First-principles data

With GFN1-xTB (tight binding), we obtain for ordered Sn0.5Ge0.5Si2N4 (Pm) (+1.2% [100] uniaxial strain) a hole mass (harmonic mean over directions) of 2.354 m_e, an energy relative to the unstrained cell of 0.961 meV/atom and a uniaxial stress, positive in tension of 2.176 GPa.
With r²SCAN, we obtain for ordered Sn0.25Si0.25Ge0.5 (P-4m2) (remark: without LO-TO splitting) a highest zone-center phonon frequency of 380 cm-1.